{"formula": "ZnMgSe₂", "sg": "P6₃mc", "xc": "HSE06", "calculated widest gap in the density of states around EF [eV]": 2.784, "calculated occupied-unoccupied gap [eV]": 2.784}
{"formula": "PbSnGe₆S₃Se₅", "case": "2D sheet", "xc": "LDA", "hole effective mass (harmonic mean over directions) [mₑ]": 0.277, "enthalpy of mixing from the two-dimensional end members Sn₂Ge₆S₃Se₅ and Pb₂Ge₆S₃Se₅ of the same structure type [meV per atom]": -0.125}